Calculated properties

compound	case	method	remark	result
N vacancy with added 2 H near the interface of pseudomorphic Al0.25Ga0.75N on GaN(0001)	in the GaN, 1.6 Å away from interface 1 with Al0.25Ga0.75N, gallium face (0001)	HISS	one site in one model; the passivant doesn't stay bonded at the defect; its depth differs with its charge; the same calculation in HSE06 missed its lab check	thermodynamic charge-state transition energy (+3/+1) from the valence band top of GaN 1.42 eV
an N vacancy near the interface of HfO2 on GaN(0001)	1.5 Å into the GaN from interface 1, the Ga face, (0001), of GaN against HfO2	TASK	one site in one model; a metastable level in HSE06; the defect moves or rebonds away from this site; includes a wider rearrangement of the stack; the same calculation in HSE06 missed its lab check	thermodynamic charge-state transition energy (+3/+2) from the valence band top of GaN 1.19 eV; thermodynamic charge-state transition energy (+2/+1) from the valence band top of GaN 1.09 eV
an O vacancy with added H near the interface of Al2O3 on GaN(0001)	2.7 Å into the amorphous Al2O3 from interface 1, the Ga face, (0001), of GaN against Al2O3	r²SCAN	one site in one model; one charge is only metastable; the same calculation in HSE06 missed its lab check	thermodynamic charge-state transition energy (+1/0) from the valence band top of GaN 3.51 eV
Ga vacancy near the interface of SiO2 on the polar faces of GaN	in the GaN, 3.3 Å away from interface 1 with SiO2, gallium face (0001)	HISS	one site in one model; the defect moves or rebonds away from this site; the same calculation in HSE06 missed its lab check	thermodynamic charge-state transition energy (+4/+3) from the valence band top of GaN 0.20 eV; thermodynamic charge-state transition energy (+3/+2) from the valence band top of GaN 1.08 eV; thermodynamic charge-state transition energy (+3/0) from the valence band top of GaN 0.95 eV; thermodynamic charge-state transition energy (+2/0) from the valence band top of GaN 0.88 eV
Al-vacancy defect near the interface of pseudomorphically strained Al0.5Ga0.5N on GaN(0001)	1.0-Å depth in Al0.5Ga0.5N relative to interface 2, where Al0.5Ga0.5N meets the (000-1) N-face of GaN, 4 bonds to N	HISS	one site in one model; a metastable level in HSE06; the defect moves or rebonds away from this site; not converged with the cell's size; the same calculation in HSE06 missed its lab check	thermodynamic charge-state transition energy (+3/+2) from the valence band top of GaN 1.29 eV
C on Ga's site with added H near the interface of Si3N4 on the polar faces of GaN	in the GaN, 5.7 Å away from interface 1 with Si3N4, gallium face (0001)	TASK	one site in one model; a metastable level in HSE06; the passivant doesn't stay bonded at the defect; the same calculation in HSE06 missed its lab check	thermodynamic charge-state transition energy (+2/+1) from the valence band top of GaN 1.99 eV; thermodynamic charge-state transition energy (+1/0) from the valence band top of GaN 1.75 eV
Ga vacancy near the interface between Al2SiO5 and GaN(0001)	1.5 Å into GaN from interface 2, N-polarity (000-1) face of GaN touching Al2SiO5, 4 bonds to N	HSE06	one site in one model; this method missed its lab check	thermodynamic charge-state transition energy (-1/-2) from the valence band top of GaN 2.04 eV; E_C − E_t (-1/-2, GaN) 1.17 eV; (-1/-2) charge transition level above the VBM of amorphous Al2SiO5 2.99 eV; (-1/-2) charge transition level below the CBM of amorphous Al2SiO5 2.73 eV